DFT results

When polar Pca2₁ HfO₂ with cation-site Y and anion-site H fractions of 3.12% and 1.56% respectively (stress-free, one SQS (Hf₃₁YO₆₃H), homogeneous switching, polar layers become spacers and spacers become polar) is calculated with LDA (remark: not checked against measurements; another path to the same state is lower), the polarization switching barrier is 137.6 meV per formula unit.